Simulation summary

compound & symmetry & system & theory & remark & thermopower at 600 K for a doping level of 1e+18 cm⁻³ [μV K⁻¹] & thermopower at 600 K for a doping level of 1e+19 cm⁻³ [μV K⁻¹] & thermopower at 600 K for a doping level of 1e+20 cm⁻³ [μV K⁻¹] & thermopower at 600 K for a doping level of 1e+21 cm⁻³ [μV K⁻¹] \\
\hline
SbN2F5 & No. 71 & n-type carriers & r²SCAN + spin-orbit coupling & - & -636 & -438 & -246 & -94 \\
CsAlSiO4 & No. 33 & holes & r²SCAN + spin-orbit coupling & - & 803 & 605 & 407 & 209 \\
Li2BaSi & No. 59 & holes & r²SCAN + spin-orbit coupling & The undoped crystal's own electrons and holes change the coefficient by 10 μV/K or more up to 10²⁰ per cm³ at 300 K, up to 10²⁰ at 600 K and up to 10²⁰ at 900 K, and the second set's often at heavier doping and lower temperature too. Those values hang on the overlap, and on giving electrons and holes the same relaxation time. r2SCAN can close a real gap. HSE06 gives these bands no gap & 14 & 15 & 31 & 37 \\
YBiO3 & Pnma & holes & r²SCAN + spin-orbit coupling & - & 650 & 452 & 260 & 107 \\